Simulation summary

Calculations on a tellurium substitutional on iodine in Sr8NaN4I5 in P-3m1 with the study of a defect (r²SCAN+rVV10, along one configuration coordinate) yield a defect's Huang-Rhys factor of 10.2.

Calculations on a scandium substitutional on silicon in AlSi38BC38N2 in Pm with DFT (r2SCAN) yield a defect's Huang-Rhys factor of 1.7 and a room-temperature width of the acceptor's emission band of 0.39 eV.